## TiZrSnS6 (Cm)
HSE06+D3(BJ) results
remark: doubtful: the cell and its end members may not have kept one structure
energy of mixing from TiSn2S6 and TiZr2S6 in the C2/m structure: 14.80 meV/atom